formula, symmetry, theory, result
tetragonal CuGe₂Pt₇, I4/mmm, r²SCAN, "ε″ (interband, 0.5 eV) 102; ε″ (interband, 0.75 eV) 79; ε″ (interband, 1 eV) 47; ε″ (interband, 1.25 eV) 30; ε″ (interband, 1.5 eV) 23; ε″ (interband, 2 eV) 20"
hexagonal Al₃CuIr₂Zr₃, P6̄2m, r²SCAN, "ε″ (interband, 3 eV) 15; ε″ (interband, 5 eV) 9.7"
CaLaPdSi3, Fmmm, r²SCAN, "ε″ (interband, 3 eV) 14; ε″ (interband, 5 eV) 8.1"
BaRhAl9, P63/mmc, r²SCAN, "ε″ (interband, 3 eV) 18; ε″ (interband, 5 eV) 5.2"
Ta3Ga7, C2/m, r²SCAN, "ε″ (interband, 3 eV) 20; ε″ (interband, 5 eV) 15"
trigonal B₂GaPt₉Y₃, P3̄m1, r²SCAN, "ε″ (interband, 0.5 eV) 16; ε″ (interband, 0.75 eV) 35; ε″ (interband, 1 eV) 48; ε″ (interband, 1.25 eV) 38; ε″ (interband, 1.5 eV) 29; ε″ (interband, 2 eV) 27"
monoclinic Ca₂RhZn, P2₁/m, r²SCAN, "ε″ (interband, 3 eV) 8.7; ε″ (interband, 5 eV) 2.6"
tetragonal MoSi₂Ta₂, P4/mbm, r²SCAN, "ε″ (interband, 0.5 eV) 73; ε″ (interband, 0.75 eV) 83; ε″ (interband, 1 eV) 45; ε″ (interband, 1.25 eV) 38; ε″ (interband, 1.5 eV) 27; ε″ (interband, 2 eV) 19"